Calculations on the reaction B2H6(g) → BH3* + BH3(g) (dissociative adsorption) at the two atoms of one dimer (bare Ge and bare Ge) on otherwise H-covered Si(001) with a (2×1) reconstruction (2.36 nm² supercell) with ωB97M-V//r²SCAN+rVV10 with a CCSD(T) cluster correction (remark: not checked against measurements) yield an adsorption energy before reaction (negative if bound) of -0.36 eV and a reaction energy (from the separated reactants to the separated products) of 0.33 eV.
Calculations on the reaction N-H* + SiH2(NEt2)2 → N-SiH2(NEt2)* + HNEt2 (first ligand exchange) on β-Si₃N₄(0001) with 6.0 surface NH₂ and 6.0 surface NH species per square nanometre (1.50 nm² supercell) with ωB97M-V//r²SCAN+rVV10 with a CCSD(T) cluster correction (remark: not checked against measurements) yield an adsorption energy before reaction (negative if bound) of -0.71 eV, a reaction energy (from the separated reactants to the separated products) of -0.51 eV, a reaction energy (from the separated reactants to the adsorbed products, before desorption) of -0.86 eV and a desorption energy of the gaseous product of 0.35 eV.